compound; space group; theory; remark; electron effective mass m* [m₀]
rhombohedral PbCs₂Se₂O₈; R-3m; mBJ; doubtful; 0.73